At the evGW0@PBEsol level, Be3CdZn2Te6 [P3m1] shows a computed Eg (direct) of 2.404 eV. According to r2SCANh, Mg5CdS2Se2Te2 [P1] (in the unit cell of Mg5ZnS2Se2Te2) has a computed Eg (direct) of 2.976 eV. At the r2SCAN level, Al3P2As [Pmn2_1] shows a computed Eg (direct) of 1.635 eV. According to PBEsol, Al2PAsO8 [Cmmm] has a computed Eg (direct) of 1.812 eV.